Calculated properties

## copper at the coincidence-lattice interface between Mo(110) and the N-terminated (000-1) face of wurtzite-structure AlN, most stable solute position, Γ = 1/0.84 atoms/nm², 6:5 interface supercell, twisted by 19.5°, AlN lattice strained 1.4% and -0.6%
r²SCAN results
remark: an idealized interface, with no sites tried inside the AlN
nearest Mo neighbour distance from the Cu solute: 2.55 angstrom
nearest N neighbour distance from the Cu solute: 2.63 angstrom
nearest Al neighbour distance from the Cu solute: 2.86 angstrom
q_Bader of the Cu solute: -0.21 e
on-site moment of the Cu solute by Hirshfeld population analysis: 0.00 Bohr magnetons
Voronoi volume of the Cu solute: 15.1 Å^3